{"compound": "CsF3Li2", "space_group": "Cmcm, no. 63", "method": "DFT-r2SCAN", "hole mass (along a) [m_e]": 8.7, "hole mass (along b) [m_e]": 8.7, "hole mass (along c) [m_e]": 23}
{"compound": "BHO9P2RbV", "space_group": "P21/c, no. 14", "method": "r²SCAN+U", "hole mass (along b) [m_e]": 10, "hole mass (along c) [m_e]": 18}
{"compound": "F6InNaPd", "space_group": "P-31c, no. 163", "method": "DFT-r2SCAN", "hole mass (in the ab plane) [m_e]": 34}
{"compound": "CaMg14MnO16", "space_group": "P4/mmm", "method": "r²SCAN+U", "hole mass (along c) [m_e]": 1.2}